Ga₂Cu₄La₃ [C2/m] by r2SCAN meta-GGA => ω_p 3.23 eV, root-mean-square Fermi velocity 3.41 ×10⁵ m/s, ρ_0λ product 18.3 ×10⁻¹⁶ Ω m², smallest intraband plasma frequency 2.58 eV, maximum plasma frequency 3.63 eV, ρ_0λ along the best axis 15.2 ×10⁻¹⁶ Ω m²
Au₂Rh₂Ba₃ [C2/m] by r2SCAN meta-GGA => ω_p 2.13 eV, root-mean-square Fermi velocity 3.66 ×10⁵ m/s, ρ_0λ product 44.5 ×10⁻¹⁶ Ω m², smallest intraband plasma frequency 1.81 eV, maximum plasma frequency 2.63 eV, ρ_0λ along the best axis 32.6 ×10⁻¹⁶ Ω m²
Ti₄Sc₂Ge₃N₃ [C2/c] by r2SCAN meta-GGA => ω_p 3.31 eV, root-mean-square Fermi velocity 3.46 ×10⁵ m/s, ρ_0λ product 17.6 ×10⁻¹⁶ Ω m², smallest intraband plasma frequency 2.12 eV, maximum plasma frequency 3.82 eV, ρ_0λ along the best axis 14.3 ×10⁻¹⁶ Ω m²
Al₂FeZr [P2₁/m] by r2SCAN meta-GGA => ω_p 2.23 eV, root-mean-square Fermi velocity 3.06 ×10⁵ m/s, ρ_0λ product 32.1 ×10⁻¹⁶ Ω m², smallest intraband plasma frequency 1.46 eV, maximum plasma frequency 2.62 eV, ρ_0λ along the best axis 24.5 ×10⁻¹⁶ Ω m²
HfLa₄As₅ [I4] by r²SCAN+rVV10 => ω_p 2.74 eV, root-mean-square Fermi velocity 5.82 ×10⁵ m/s, ρ_0λ product 38.6 ×10⁻¹⁶ Ω m², smallest intraband plasma frequency 2.65 eV, maximum plasma frequency 2.92 eV, ρ_0λ along the best axis 34.2 ×10⁻¹⁶ Ω m²
Pd₃SrBa₇ [Cm] by r²SCAN+rVV10 => ω_p 1.65 eV, root-mean-square Fermi velocity 3.29 ×10⁵ m/s, ρ_0λ product 62.9 ×10⁻¹⁶ Ω m², smallest intraband plasma frequency 1.52 eV, maximum plasma frequency 1.74 eV, ρ_0λ along the best axis 57.3 ×10⁻¹⁶ Ω m²
Pt₅CoSc₆ [Cmmm] by r2SCAN meta-GGA => ω_p 4.50 eV, root-mean-square Fermi velocity 5.59 ×10⁵ m/s, ρ_0λ product 14.8 ×10⁻¹⁶ Ω m², smallest intraband plasma frequency 3.96 eV, maximum plasma frequency 5.20 eV, ρ_0λ along the best axis 11.2 ×10⁻¹⁶ Ω m²
AgSnIrS3 [Cmcm] by r2SCAN meta-GGA => ω_p 0.45 eV, root-mean-square Fermi velocity 1.98 ×10⁵ m/s, ρ_0λ product 516 ×10⁻¹⁶ Ω m², smallest intraband plasma frequency 0.42 eV, maximum plasma frequency 0.51 eV, ρ_0λ along the best axis 415 ×10⁻¹⁶ Ω m²
Ta2Nb5Al [I4/mmm] by r2SCAN meta-GGA => ω_p 4.59 eV, root-mean-square Fermi velocity 3.47 ×10⁵ m/s, ρ_0λ product 8.56 ×10⁻¹⁶ Ω m², smallest intraband plasma frequency 3.81 eV, maximum plasma frequency 4.94 eV, ρ_0λ along the best axis 7.53 ×10⁻¹⁶ Ω m²
AlNb₅As₂ [I4/mcm] by r2SCAN meta-GGA => ω_p 3.08 eV, root-mean-square Fermi velocity 3.63 ×10⁵ m/s, ρ_0λ product 20.8 ×10⁻¹⁶ Ω m², smallest intraband plasma frequency 2.79 eV, maximum plasma frequency 3.58 eV, ρ_0λ along the best axis 16.5 ×10⁻¹⁶ Ω m²
Sr3Pt4Zn4 [Immm] by r2SCAN meta-GGA => ω_p 3.92 eV, root-mean-square Fermi velocity 5.89 ×10⁵ m/s, ρ_0λ product 20.1 ×10⁻¹⁶ Ω m², smallest intraband plasma frequency 3.56 eV, maximum plasma frequency 4.50 eV, ρ_0λ along the best axis 15.8 ×10⁻¹⁶ Ω m²
Rb [I41/amd] by r2SCAN meta-GGA => ω_p 3.71 eV, root-mean-square Fermi velocity 7.66 ×10⁵ m/s, ρ_0λ product 28.0 ×10⁻¹⁶ Ω m², smallest intraband plasma frequency 3.62 eV, maximum plasma frequency 3.88 eV, ρ_0λ along the best axis 26.4 ×10⁻¹⁶ Ω m² [expt.: Rb (Im-3m): plasma energy = 3.65 eV (from optical plasma edge, core polarisation neglected)]
Ti3B2 [P4/mbm] by r2SCAN meta-GGA => ω_p 2.39 eV, root-mean-square Fermi velocity 2.24 ×10⁵ m/s, ρ_0λ product 20.7 ×10⁻¹⁶ Ω m², smallest intraband plasma frequency 2.24 eV, maximum plasma frequency 2.46 eV, ρ_0λ along the best axis 18.5 ×10⁻¹⁶ Ω m²
ordered LaPt₂Sn₁.₅Ge₀.₅ [P4̄m2] by r2SCAN meta-GGA => ω_p 4.38 eV, root-mean-square Fermi velocity 5.55 ×10⁵ m/s, ρ_0λ product 15.1 ×10⁻¹⁶ Ω m², smallest intraband plasma frequency 2.33 eV, maximum plasma frequency 5.10 eV, ρ_0λ along the best axis 11.4 ×10⁻¹⁶ Ω m²
CuRuNiGe [F4̄3m] by r2SCAN meta-GGA => ω_p 4.94 eV, root-mean-square Fermi velocity 4.94 ×10⁵ m/s, ρ_0λ product 11.5 ×10⁻¹⁶ Ω m²
Co₄MgSi₆ [I4̄2m] by r2SCAN meta-GGA => ω_p 3.05 eV, root-mean-square Fermi velocity 5.20 ×10⁵ m/s, ρ_0λ product 29.5 ×10⁻¹⁶ Ω m², smallest intraband plasma frequency 1.79 eV, maximum plasma frequency 3.52 eV, ρ_0λ along the best axis 22.5 ×10⁻¹⁶ Ω m²